Simulation summary

| formula | case | method | result |
|---|---|---|---|
| CoH(PF3)2(ads) on CoSi2(111) with Si termination | - | rev-vdW-DF2 | shortest Co–Si bond length between adsorbate and surface 2.42 Å; minimum Co-Co bond length between adsorbate and surface 2.74 Å; shortest H–Co bond length between adsorbate and surface 1.71 Å; d(Co–P) in the adsorbate 2.09 Å; d(F–P) in the adsorbate 1.58 Å; d(Co–H) in the adsorbate 1.70 Å |
| Co(CH3CH(CH3)NCHCNCH(CH3)CH3)(iPr-dad) adsorbed on Co/Si-terminated CoSi(100) | iPr-dad: 1,4-diisopropyl-1,4-diazabutadiene | rev-vdW-DF2 | shortest Co–Si bond length between adsorbate and surface 2.29 Å; minimum Co-Co bond length between adsorbate and surface 2.61 Å; shortest N–Si bond length between adsorbate and surface 1.82 Å; shortest N–Co bond length between adsorbate and surface 1.91 Å; shortest C–Si bond length between adsorbate and surface 1.89 Å; maximum C-C bond length within the adsorbate 1.53 Å |